## RbSbO₂ in C2/c, same cell size and shape as CsSbO₂
PBEsol results
mean electron mass: 0.86 electron masses

## ordered CdS₀.₅Se₀.₅ in R3m
r2SCAN results
mean electron mass: 0.12 electron masses

## BaPbZr₂O₆ in Pmm2
AM05 results
mean electron mass: 0.69 electron masses

## ScInO₃ in Cm
PBEsol results
mean electron mass: 0.33 electron masses

## ordered Ge₀.₅Si₀.₅O₂ in P6̄m2, pressurized to 4 GPa
r2SCAN results
mean electron mass: 0.55 electron masses

## YGaAl₂N₄ in P4̄2m, same cell size and shape as InGaAl₂N₄
PBEsol results
mean electron mass: 0.25 electron masses

## Cs₂N₂O₃S₃ in Pm
revPBE results
remark: doubtful
mean electron mass: 1.35 electron masses

## ordered Sn₀.₁Si₀.₄Ge₀.₅ in Cm
GFN1-xTB (tight binding) results
remark: doubtful
mean electron mass: 0.34 electron masses